First-principles data

crystal, space group, case, method, remark, result
tetragonal ZrRu2Sn, "P4/mmm, tetragonal", "neutral V_Ru, cell size N_atoms = 32", HSE06, -, calculated gap between the highest occupied and lowest unoccupied levels 0.000 eV
monoclinic Ta3Nb2Se4, "Cm, monoclinic", -, r2SCAN, -, average volume per atom 19 Å³ per atom
Bi2In3SbTe9, Cm, -, rVV10, without LO-TO splitting, highest optical phonon frequency at Γ 146 1/cm
orthorhombic Hf4Ti2Si3Ge, "Amm2, orthorhombic", -, SCAN+rVV10, -, "near-Fermi-level density of states (DOS, window half-width ≈ 0.4 eV) 0.744 states/eV per atom; energy of mixing ΔE_mix (reference states: Hf2TiSi2 and Hf2TiGe2, both in space group P4/mbm) 1.349 meV per atom"
trigonal Rb2LiRhBr6, "P-3m1, trigonal", -, r²SCAN+rVV10, -, formation energy -1.6 eV/atom
alpha-TiCr2, -, "Sn_Ti, 1 out of 8", r2SCAN, -, ΔE_sub 0.6 eV
hexagonal Zr2Br3Cl3, "P-62m, hexagonal", "S_Cl, 1 out of 9", r²SCAN+D3(BJ), "doubtful: the cells may differ in a second way, such as a distortion that only some of them made, so their differences needn't come from the stated change", "a-axis lattice constant 6.622 Å; length of lattice vector c 6.153 Å; ⟨dNN⟩ (dopant site, 2-fold coordination) 2.429 Å; ΔV_atom/V_atom -0.454 %"
orthorhombic ZrTaNi4Si4, "Cmmm, orthorhombic", -, r2SCAN, -, "near-Fermi-level density of states (DOS, window half-width ≈ 0.4 eV) 0.546 states/eV per atom; energy of mixing ΔE_mix (reference states: TaNi2Si2 and ZrNi2Si2, both in space group I4/mmm) 8.215 meV per atom"
cubic Ta4AlS8, "F-43m, cubic", "vanadium-for-Ta substitution, 25% V substitution", HSE06, -, "near-Fermi-level density of states (DOS, window half-width ≈ 0.4 eV) 0.330 states/eV per atom"
cubic MgSc3S, "Pm-3m, cubic", "Se_S, 12.5% Se substitution", PBEsol, -, "near-Fermi-level density of states (DOS, window half-width ≈ 0.4 eV) 0.930 states/eV per atom"
hexagonal Ti5P3, "P6_3/mcm, hexagonal", -, r²SCAN+D3(BJ)-ATM, -, "near-Fermi-level density of states (DOS, window half-width ≈ 0.4 eV) 0.787 states/eV per atom"
monoclinic InLaSe3, "P2_1/m, monoclinic", -, rev-vdW-DF2, -, calculated band gap Eg 0.7 eV
Ga3N2P, R3, "neutral O interstitial, 24-atom cell, from the pure elements", HSE06, doubtful: it includes the strain energy of another functional's geometry, E_form -0.5 eV
hexagonal TiNiSi(10-10) slab, "P-62m, hexagonal", thickness t = 15.7 Å, HISS, doubtful: it includes the strain energy of another functional's geometry, E_surf 2.9 J/m^2
cubic CaTl3, "Pm-3m, cubic", -, r2SCAN, -, formation energy -0.3 eV/atom
orthorhombic Cd2ZnS2Te(010) slab, "Imm2, orthorhombic", thickness t = 8.4 Å, LDA, -, calculated lowest direct bandgap 0.883 eV